DFT results

gas-phase reaction e + BHF → BF + H⁺ + 2e by ωB97M-V//ωB97X-D3(BJ) (remark: not checked against measurements) → 0 K thermochemical threshold energy 15.39 eV
gas-phase dissociative electron attachment e⁻ + TeMe(SMe) → TeMe + SMe⁻ by PBE0-D3(BJ)//ωB97X-D3(BJ) (remark: not checked against measurements) → 0 K thermochemical threshold energy 0.46 eV
CO⁺ + Mo(CO)(NO) + 2e⁻ fragmentation channel of gas-phase Mo(CO)₂(NO) under electron impact by r²SCAN-D4//ωB97X-D3(BJ) (remark: not checked against measurements; a ground state's spin is unsure) → 0 K thermochemical threshold energy 15.76 eV
dissociative electron ionization of gaseous GeH₂(OH) to GeH₂⁺ (as an ion–neutral complex), OH and 2 electrons by CCSD(T)//ωB97X-D3(BJ) (remark: not checked against measurements) → 0 K thermochemical threshold energy 12.04 eV
gas-phase dissociative ionization e⁻ + BBr3(py) → BBr2(py) + Br⁺ + 2 e⁻, py: pyridine by B2GP-PLYP-D3(BJ)//ωB97X-D3(BJ) (remark: not checked against measurements; spin-contaminated) → 0 K thermochemical threshold energy 14.78 eV
gas-phase dissociative electron attachment e⁻ + AlMe2Ph → AlMePh + CH3⁻ by ωB97M-V//ωB97X-D3(BJ) (remark: not checked against measurements) → 0 K thermochemical threshold energy 3.64 eV
the gas-phase dissociative electron attachment e⁻ + ReI2 → ReI + I⁻ by CCSD(T)//ωB97X-D3(BJ) (remark: not checked against measurements; a ground state's spin is unsure) → 0 K thermochemical threshold energy 0.34 eV
gas-phase ion-pair formation e⁻ + ZrCl2(OMe)2 → ZrCl(OMe)2⁺ + Cl⁻ + e⁻ by PBE0-D3(BJ)//ωB97X-D3(BJ) (remark: not checked against measurements) → 0 K thermochemical threshold energy 7.99 eV
electron-impact fragmentation of GaFCl gas into the cation GaCl⁺ and the atomic anion F⁻ by B2GP-PLYP-D3(BJ)//ωB97X-D3(BJ) (remark: not checked against measurements) → 0 K thermochemical threshold energy 9.58 eV
OH⁻ formation from GeCl(OH)₃ by gas-phase DEA with loss of neutral GeCl(OH)₂ by ωB97M-V//ωB97X-D3(BJ) (remark: not checked against measurements) → 0 K thermochemical threshold energy 2.59 eV
gas-phase reaction e + WO(OH)₂ → W(OH)₂ + O⁺ + 2e by B2GP-PLYP-D3(BJ)//ωB97X-D3(BJ) (remark: not checked against measurements; a ground state's spin is unsure) → 0 K thermochemical threshold energy 21.36 eV
the gas-phase dissociative electron attachment e⁻ + MoO2Cl(OH) → MoOCl(OH)⁻ + O by PBE0-D3(BJ)//ωB97X-D3(BJ) (remark: not checked against measurements) → 0 K thermochemical threshold energy 4.57 eV
the gas-phase dissociative ionization e⁻ + Hacnac → CH3NHC(CH)CH3⁺ (rearranged) + CH3CO + 2 e⁻, parent molecule: 4-methylamino-3-penten-2-one by PBE0-D3(BJ)//ωB97X-D3(BJ) → 0 K thermochemical threshold energy 9.24 eV
the gas-phase dissociative ionization e⁻ + AuCl(PF3) → AuCl + PF3⁺ + 2 e⁻ by B2GP-PLYP-D3(BJ)//ωB97X-D3(BJ) (remark: not checked against measurements) → 0 K thermochemical threshold energy 13.72 eV
capture of a free electron by vapor-phase MoBr(CO)₂ with dissociation to MoBr(CO)⁻ + CO by ωB97M-V//ωB97X-D3(BJ) (remark: not checked against measurements; a ground state's spin is unsure) → 0 K thermochemical threshold energy -0.22 eV
the gas-phase dissociative electron attachment e⁻ + C2F3Cl → CFClCF⁻ + F, parent molecule: chlorotrifluoroethylene by B2GP-PLYP-D3(BJ)//ωB97X-D3(BJ) (remark: not checked against measurements) → 0 K thermochemical threshold energy 2.89 eV
the gas-phase dissociative electron attachment e⁻ + PdCp(allyl) → Pd(allyl)⁻ (rearranged) + Cp by ωB97M-V//ωB97X-D3(BJ) (remark: not checked against measurements) → 0 K thermochemical threshold energy 2.25 eV
CHF₂⁺ + O + 2e⁻ channel in electron ionization of gaseous CHF₂O, parent molecule: difluoromethoxy radical by PBE0-D3(BJ)//ωB97X-D3(BJ) (remark: not checked against measurements) → 0 K thermochemical threshold energy 13.04 eV
capture of a free electron by vapor-phase BCl₂(OH₂) with dissociation to BCl₂⁻ + H₂O by PBE0-D3(BJ)//ωB97X-D3(BJ) (remark: not checked against measurements) → 0 K thermochemical threshold energy -0.79 eV
the gas-phase dissociative ionization e⁻ + NbOF2 → NbOF⁺ + F + 2 e⁻ by B2GP-PLYP-D3(BJ)//ωB97X-D3(BJ) (remark: not checked against measurements) → 0 K thermochemical threshold energy 14.31 eV
the gas-phase dissociative ionization e⁻ + Ni(allyl) → Ni⁺ + allyl + 2 e⁻ by PBE0-D3(BJ)//ωB97X-D3(BJ) (remark: not checked against measurements) → 0 K thermochemical threshold energy 9.67 eV
gas-phase dissociative electron attachment e⁻ + Te(NH2)(NEtMe) → Te(NEtMe)⁻ + NH2 by PBE0-D3(BJ)//ωB97X-D3(BJ) (remark: not checked against measurements) → 0 K thermochemical threshold energy 0.57 eV
the gas-phase ion-pair formation e⁻ + GaCl2(SMe) → GaCl2⁻ + SMe⁺ + e⁻ by CCSD(T)//ωB97X-D3(BJ) (remark: not checked against measurements) → 0 K thermochemical threshold energy 9.46 eV
the gas-phase dissociative ionization e⁻ + BH(NH3) → BH⁺ + NH3 + 2 e⁻ by CCSD(T)//ωB97X-D3(BJ) (remark: not checked against measurements; a ground state's spin is unsure; spin-contaminated) → 0 K thermochemical threshold energy 10.31 eV